Calculated properties

Calculations on ordered NiGe0.5Si0.5 (space group P21/m, monoclinic) with PBE yield a ΔHf of -0.4 eV/atom.